First-principles data

According to r²SCAN, C_i in SnNi4Ge3 (space group Pmn21, orthorhombic) has a binding energy of one added C atom of -3.20 eV, a volume that one added C atom takes up of 12.0 Å³ and a change of the cell's net moment with one C atom added of 0.00 μB.

According to r²SCAN, C_i in MnP-type NiSi (space group Pnma, orthorhombic) has a binding energy of one added C atom of -2.75 eV, a volume that one added C atom takes up of 9.7 Å³ and a change of the cell's net moment with one C atom added of 0.00 μB.